First-principles data

At the rSCAN level, germanium (Ia$\bar{3}$, #206) shows a density of states within about 0.2 eV of the Fermi level of 0.134 states/eV per atom.
At the GFN1-xTB (tight binding) level, GaAl$_5$P$_5$Sb (Cm, #8) shows a shear modulus (Hill average) of 34.98 GPa and a Young's modulus (Hill average) of 90.04 GPa.
At the rev-vdW-DF2 level, W$_3$MoSe$_4$Te$_4$ (Pm, #6) shows a formation energy of -0.33 eV/atom.
At the DFT (PBE) level, manganese selenide (P6$_3$/mmc, #194) (+1.2% (11$\bar{2}$0) biaxial strain) (remark: not the ground state) shows a density of states within about 0.2 eV of the Fermi level of 0.726 states/eV per atom, a mean Fermi velocity of 3.895 10⁵ m/s, a spin polarisation near the Fermi level of -2.35 % and a largest spin moment on one atom of 3.712 μB.
At the DFT (PBE) level, Mg$_4$ZnO$_5$ (R$\bar{3}$m, #166) (-3% (10$\bar{1}$0) biaxial strain) shows a strain normal to the (10-10) plane of 1.691 %.
At the DFT (r2SCAN) level, Cs$_3$MnF$_6$ (P$\bar{1}$, #2) shows a net magnetic moment of 0.40 μB/atom.
According to PET-OMat-S (machine-learned potential), Ru$_2$PtNi$_9$ (P4/mmm, #123) has a bulk modulus of 204 GPa.
According to DFT (PBE), BaScInSi2 (Cmmm) has a lattice constant a of 10.98 Å, a lattice constant b of 12.05 Å, a lattice constant c of 3.812 Å, a density of 4.652 g/cm³, a mean distance to the nearest neighbour of 2.788 Å and a shortest distance from Sc to its first shell of neighbours of 2.772 Å.
According to HSE06@PBE, Mg$_5$ZnS$_6$ (C2/m, #12) (under uniaxial strain of +2% in the [100] direction) has a computed smallest direct gap of 3.083 eV.
At the DFT-LDA level, HfV$_4$N$_5$ (Immm, #71) (remark: doubtful: it includes the strain energy of another functional's geometry) shows a formation energy of -1.51 eV/atom.
According to DFT (PBEsol), LaMn2Ge2 (I4/mmm) (spins alternating (100) planes) has a net magnetic moment of 0.00 μB/atom. When LaMn2Ge2 (ThCr2Si2 type, I4/mmm) is measured, the saturation moment per atom is 0.6 μB (powder, 4.2 K, at 20 kOe, Faraday method).
According to PBE0@PBE, SnSSe (P$\bar{3}$m1, #164) has a computed smallest direct gap of 2.440 eV.